* substitutional In on the Mo site in amorphous Mo2C, mean across local environments, one per site: r²SCAN (remark: not checked against measurements; a learned potential made the glass; sites were chosen for an easy hop of the host's atom) energy gained on bringing a Mo vacancy from far away to a neighbouring site 0.52 eV
* B on Mo's site in amorphous Mo2C, mean over sites: r²SCAN (remark: not checked against measurements; a learned potential made the glass; some hops differ from the host atom's; only 2 sites gave a value; sites were chosen for an easy hop of the host's atom) energy gained on bringing a Mo vacancy from far away to a neighbouring site 0.18 eV, activation energy of the vacancy hop relative to that of Mo itself (difference in barriers minus vacancy binding) 0.12 eV